1. ordered Hf₀.₅Zr₀.₅O₂ [Pc, No. 7], cobalt dopant on a hafnium site (CoHf), polar orthorhombic phase, Hf and Zr in alternate (001) planes, charge -2, spin 3/2, about C1 symmetry, nucleus: O with 2 Zr at 1.98 to 2.08 Å and 1 Co at 2.13 Å, 2.13 Å from the atom with the most spin, mean of 2 alike: PBEsol on HSE06 geometries ¹⁷O A_iso -11.9 MHz, axial component of the ¹⁷O hyperfine tensor, (A∥ − A_iso)/2 -2.98 MHz, oxygen-17 quadrupole coupling constant (QCC) 1.32 MHz, spin density integrated over the atom's Voronoi cell 0.053 electrons
2. α-Al2O3 [R-3c], interstitial Ag, charge 0, spin 1/2, about C3 symmetry, nucleus: O with 4 Al at 1.86 to 1.99 Å, 3.39 Å from the atom with the most spin, mean of 3 alike: DD-PBE0 on HSE06 geometries (remark: this charge is never the stable one) ¹⁷O A_iso -6.24 MHz, axial component of the ¹⁷O hyperfine tensor, (A∥ − A_iso)/2 -0.61 MHz, oxygen-17 quadrupole coupling constant (QCC) 2.44 MHz, spin density integrated over the atom's Voronoi cell 0.006 electrons
3. m-HfO₂, complex of a scandium dopant on a hafnium site and a hydrogen interstitial (Sc_Hf–Hᵢ), charge +1, spin 1/2, about C1 symmetry, nucleus: O with 3 Hf at 2.02 to 2.21 Å, 2.74 Å from the atom with the most spin: r2SCAN on HSE06 geometries (remark: in a test radical the isotropic part was over 25% off the all-electron value) ¹⁷O A_iso -12.8 MHz, axial component of the ¹⁷O hyperfine tensor, (A∥ − A_iso)/2 -12.0 MHz
4. baddeleyite (ZrO₂), complex of a gallium dopant on a zirconium site and a nitrogen dopant on an oxygen site (GaZr–NO), charge -1, spin 1/2, on the O site with 3 Zr at a mean 2.09 Å, about C1 symmetry, nucleus: O with 1 Ga at 1.93 Å and 2 Zr at 2.01 to 2.13 Å, 2.82 Å from the atom with the most spin: r2SCAN on HSE06 geometries (remark: this charge is never the stable one; in a test radical the isotropic part was over 25% off the all-electron value) ¹⁷O A_iso -4.42 MHz, axial component of the ¹⁷O hyperfine tensor, (A∥ − A_iso)/2 -2.39 MHz
5. rutile TiO₂ [P4₂/mnm, No. 136], molybdenum dopant on a titanium site (MoTi), charge -1, spin 3/2, about D2h symmetry, nucleus: O with 3 Ti at 1.93 to 2.02 Å, 3.48 Å from the atom with the most spin, mean of 4 alike: PBEsol on HSE06 geometries ¹⁷O A_iso -0.31 MHz, axial component of the ¹⁷O hyperfine tensor, (A∥ − A_iso)/2 -0.20 MHz, spin density integrated over the atom's Voronoi cell 0.000 electrons
6. MgO, complex of a lithium dopant on a magnesium site and an oxygen vacancy defect (LiMg–VO), charge 0, spin 1/2, about C4v symmetry, nucleus: O with 6 Mg at 2.09 to 2.11 Å, 6.33 Å from the atom with the most spin, mean of 4 alike: hybrid DFT (HSE06) ¹⁷O A_iso -1.19 MHz, axial component of the ¹⁷O hyperfine tensor, (A∥ − A_iso)/2 -0.12 MHz, oxygen-17 quadrupole coupling constant (QCC) -0.07 MHz, spin density integrated over the atom's Voronoi cell 0.001 electrons
7. α-quartz SiO2 [P3221], Mg on Si's site next to S on O's site, charge -1, spin 1/2, about C1 symmetry, nucleus: O with 2 Si at 1.61 Å, 3.08 Å from the atom with the most spin: r2SCAN on HSE06 geometries (remark: in a test radical the isotropic part was over 25% off the all-electron value) ¹⁷O A_iso -2.82 MHz, axial component of the ¹⁷O hyperfine tensor, (A∥ − A_iso)/2 -2.00 MHz
8. hexagonal La₂O₃, complex of a zirconium dopant on a lanthanum site and an oxygen self-interstitial (Zr_La–Oᵢ), charge 0, spin 1/2, about Cs symmetry, nucleus: O with 1 O at 2.12 Å and 5 La at 2.42 to 2.99 Å, with the most spin: r2SCAN on HSE06 geometries (remark: this charge is never the stable one; in a test radical the isotropic part was over 25% off the all-electron value) ¹⁷O A_iso -121 MHz, axial component of the ¹⁷O hyperfine tensor, (A∥ − A_iso)/2 -73.9 MHz